DFT results

PBEsol predicts that ZrNiAl (space group P6̄2m, #189) has a volume of 15.6 Å³/atom. r2SCAN predicts that GeTa2Te4 (space group P21/c) has a volume of 27.9 Å³/atom. r2SCAN predicts that Nb₂NiC₂ (space group I4/mmm, #139) has a formation energy from the elements of -0.54 eV/atom. r²SCAN+rVV10 predicts that mercuric bromoiodide (space group P2₁, #4) has a formation energy from the elements of -0.38 eV/atom. r2SCAN predicts that scheelite-type yttrium chromate(V) has a formation energy from the elements of -2.83 eV/atom. In experiments on LiCoO2 (R-3m), the bulk modulus is 149 GPa. r²SCAN+U, Reuss's bound at 300 K predicts that LiCoO2 (space group Fd-3m) has a Reuss bound on the bulk modulus at room temperature calculated with r²SCAN+U of 166.2 GPa. r²SCAN+rVV10 gives NiIrPS₃ (space group Pmn2₁, #31) a ρ_calc of 6.74 g/cm3 and a cohesive energy (E_coh) of 4.84 eV/atom. PBE gives U₂Al₃C₄ (space group P6₃/mmc, #194) a maximum local magnetic moment of 0.77 μ_B, a spontaneous magnetization of 0.00 T, an abs((N_↑ − N_↓)/(N_↑ + N_↓)) at EF of 0.0 % and an energy of the lowest non-ferromagnetic order relative to the ferromagnetic state of -6 meV per magnetic atom. rev-vdW-DF2 gives ditellurium bromide (space group C2/m, #12) a magnetization M of 0.00 μ_B/atom. r2SCAN predicts that RbSrPd₄Tl₂ (space group P2/m, #10) has a magnetization M of 0.00 μ_B/atom. r²SCAN+rVV10 gives K2NiBr6 (space group P-3m1) a formation energy from the elements of -1.03 eV/atom. r²SCAN+rVV10 gives sodium monogermanide (space group C2/c, #15) a magnetization M of 0.00 μ_B/atom.